Computed values

With DFT-PBE, we obtain for the (110) surface of germanium (Ge) [I4/mmm, tetragonal] (H-passivated thin film, t = 12.2 Å) an ionization energy of 4.4 eV.
Calculations on the (11-20) surface of Cd2ZnTe3 [P3m1] (9.1 Å film) with AM05 yield an ionization energy of 5.3 eV.
Calculations on a sheet of PbO with DFT-PBEsol yield an ionization energy of 4.7 eV.
Calculations on the (100) ordered Ca0.5Sr0.5O2 surface [I422, tetragonal] (4.9 Å thin film) with DFT-PBEsol yield an ionization energy of 4.1 eV.
With DFT-r2SCAN, we obtain for the (100) surface of zirconia (ZrO2) [Pca21, orthorhombic] (5.3 Å thin film) (remark: doubtful: the cells may differ in a second way, such as a distortion that only some of them made, so their differences needn't come from the stated change) an ionization energy of 7.6 eV.
With PBE0@PBE, we obtain for the (11-20) surface of wurtzite CdTe [P63mc] (6.9 Å film) an ionization energy of 6.3 eV. Measurements on CdTe (phase not stated) find an ionisation energy of 5.78 eV (p-type, quoted as hole affinity).
With DFT-HSE06, we obtain for the (010) surface of SnSiO4 [P21/c] (4.6 Å film) an ionization energy of 9.2 eV.
Calculations on a two-dimensional crystal of GeBiSbTe4 [Pm, monoclinic] (thickness of 2 layers) with DFT-r2SCAN (remark: doubtful) yield an ionization energy of 5.3 eV.
Calculations on a two-dimensional crystal of BiScSb2Se2Te4 with WC yield an ionization energy of 5.3 eV.
With PW91, we obtain for the (010) InScYN3 surface [Imm2, orthorhombic] (7.1 Å thin film) an ionization energy of 3.8 eV.
With PBE+D3(BJ), we obtain for the (001) cristobalite-type germanium dioxide surface [P41212, tetragonal] (11.0 Å thin film) an ionization energy of 7.8 eV.
Calculations on the (0001) surface of CaMg2Sb2 [P-3m1] (7.5 Å film) with DFT-PBEsol yield an ionization energy of 4.0 eV.
With rVV10, we obtain for a (10-10) film of InSb (about 12 Å thick, with Bi for the outermost Sb) an ionization energy of 4.2 eV.
With DFT-PBE, we obtain for the (101) Co2SrAs2 surface [I4/mmm, tetragonal] (3.8 Å thin film) an ionization energy of 4.4 eV.
Calculations on a two-dimensional crystal of BiSbSe3 with HSE06@PBE yield an ionization energy of 5.9 eV.
With optB86b-vdW, we obtain for the (010) BaNCSCl surface [P21/m, monoclinic] (6.9 Å thin film) an ionization energy of 5.5 eV.